{"formula": "GaAlNAs(11-20) surface", "sg": "P3m1", "case": "3.6 Å thick", "xc": "PBEsol+D3", "VBM depth below vacuum [eV]": 5.52}
{"formula": "GeSe (germanium selenide)", "case": "sulfur dopant on a selenium site (SSe) in a sheet, 1 of 18 replaced", "xc": "DFT (PBE)", "VBM depth below vacuum [eV]": 4.52}
{"formula": "ordered Ga0.5Al0.5As(11-20) surface", "sg": "R3m", "case": "4.0 Å thick", "xc": "r2SCAN meta-GGA", "VBM depth below vacuum [eV]": 5.70}
{"formula": "ZnP2O6 (zinc metaphosphate)", "sg": "C2/c", "case": "(001) slab, 7.1 Å thick", "xc": "PBE0@PBE", "VBM depth below vacuum [eV]": 8.59}
{"formula": "Pt3Se4S2", "case": "two-dimensional structure", "xc": "HSE06 hybrid DFT", "VBM depth below vacuum [eV]": 6.44}
{"formula": "NaZnAs(100) surface", "sg": "P4/nmm", "case": "8.2 Å thick", "xc": "DFT (PBEsol)", "VBM depth below vacuum [eV]": 3.54}
{"formula": "AsPS3", "sg": "P21/c", "case": "sheet, 2 layers", "xc": "r2SCAN+D4", "VBM depth below vacuum [eV]": 5.94}
{"formula": "In2PAs", "sg": "R3m", "case": "(11-20) surface, 4.3 Å film", "xc": "DFT (PBE)", "VBM depth below vacuum [eV]": 5.25}